DFT results

gaseous BF3 / PBE0-D3(BJ) / R(B-F) 1.31 Å
the transition state of the gas-phase ligand exchange GaF3 + BH3 → GaHF2 + BH2F, singlet path, step 2 of 2 / ωB97X-D3(BJ) / d(B–F) for the bond formed by the reaction 1.40 Å / Mayer bond order of the B–F bond formed in the reaction 0.89
bimolecular gas-phase exchange PtF6 + BH3 → PtHF5 + BH2F / ωB97X-D3(BJ) / B–F internuclear separation for the new bond in the second-listed product 1.32 Å / Mayer bond order (MBO) of the newly formed B–F bond in the second product 1.21 / net charge on B in the second product from Hirshfeld population analysis 0.26 e
BF3 + BCl3 → BClF2 + BCl2F TS (ligand exchange, gas phase), step 2 of 2 on the singlet surface / ωB97X-D3(BJ) / d(B–F) for the bond formed by the reaction 1.47 Å / Mayer bond order of the B–F bond formed in the reaction 0.78